{"formula": "the reaction N2H4* → 2 NH2* on Mo(110) precovered with 8.0 O per nm²", "case": "1.12 nm² cell", "xc": "optB88-vdW//rev-vdW-DF2", "remark": "the same calculation in rev-vdW-DF2 missed its lab check on clean surfaces' barriers", "E_a from the adsorbed reactant [eV]": 0.54, "reverse activation energy relative to the separately adsorbed products [eV]": 2.71, "difference in gas-referenced transition-state energy between the covered and clean surfaces (covered − clean) [eV]": 0.23}
{"formula": "CH2C(C)CH2* → CH2C(C)CH* + H* on Ru(0001)", "xc": "r2SCAN+rVV10//rev-vdW-DF2", "remark": "the same calculation in rev-vdW-DF2 missed its lab check", "E_a from the adsorbed reactant [eV]": 0.63}